First-principles data

Task: estimate the r²SCAN result for a neutral Ti vacancy (5-fold site) in Ti4N3 [I4/mmm] (35-atom cell, Ti-rich).
Answer: E_f 4.13 eV

Task: estimate the GGA-PBEsol result for a neutral Nb-on-Ru antisite (NbRu) in Pt2RuNb [P4/mmm] (32-atom cell, chemical potentials of the pure elements).
Answer: E_f -0.03 eV

Task: estimate the r²SCAN result for a neutral F vacancy (site 4 of 4) in KSb4F13 [I-4] (36-atom cell, from the pure elements).
Answer: E_f 4.72 eV

Q: What does rVV10 give for the neutral S vacancy (VS) (site 2 of 8) in ordered HfS1.6Se0.4 [P3m1] (45-atom cell, chemical potentials of the pure elements)?
A: The E_f is 4.09 eV.

Q: What does SCAN+rVV10 give for a neutral N vacancy in La3N2S [P-3m1] (24-atom cell, from the pure elements) (remark: doubtful: it includes the strain energy of another functional's geometry)?
A: The E_f is 4.06 eV.

Q: What does rVV10 give for the neutral I vacancy (VI) (site 3 of 4) in tellurium tetraiodide [P-1] (I-rich limit, 30-atom supercell)?
A: The E_f is 1.60 eV.

Q: What does LDA give for the neutral S vacancy (VS) (site 1 of 7) in P2S7 [P-1] (P-rich limit, 36-atom supercell) (remark: doubtful: it includes the strain energy of another functional's geometry)?
A: The E_f is 1.36 eV.

Q: What does PET-MAD-S 1.6 (machine-learned potential) give for the neutral Sc vacancy (VSc) (14-fold site) in Al5ZnSc6 [Cmmm] (36-atom cell, chemical potentials of the pure elements)?
A: The E_f is 1.90 eV.

Q: What does MS2 give for the neutral Ge vacancy (VGe) (site 5 of 5) in ordered Sn0.1Ge0.9 [I-4m2] (Ge-rich limit, 30-atom supercell) (remark: doubtful: it includes the strain energy of another functional's geometry)?
A: The E_f is 1.86 eV.

Task: estimate the HSE result for a neutral N interstitial in ZrBi [P213] (32-atom cell, Zr-rich) (remark: doubtful: it includes the strain energy of another functional's geometry).
Answer: E_f -0.61 eV

Task: estimate the HSE result for a neutral S-on-Se antisite (SSe) (site 1 of 2) in Zn5CdS4Se2 [Pm] (24-atom cell, chemical potentials of the pure elements) (remark: doubtful: it includes the strain energy of another functional's geometry).
Answer: E_f -0.10 eV

Task: estimate the r2SCAN+rVV10 result for the neutral Se vacancy (VSe) (site 2 of 4) in SnPb6Se4Te3 [Cm] (42-atom cell, chemical potentials of the pure elements) (remark: doubtful: it includes the strain energy of another functional's geometry).
Answer: E_f 2.63 eV